When the (0 0 1) surface of As2 Pd2 Sr3 (#12) is calculated with r2SCAN, the surface energy γ is 0.55 J/m².
We ran PBE on the (0001) surface of Cs1 Ga6 Y2 (#191) and found that its surface energy γ is 0.26 J/m².